First-principles data

Compound	Space group	System	Method	Mean NN distance [Å]	Extent of the slab's atomic coordinates along the surface normal [Å]	Minimum distance between any two atoms [Å]
hafnium niobium nitride Hf2NbN3	P-3m1	(10-10) slab, 8.3-Å-thick slab	PBE	2.116	7.005	1.972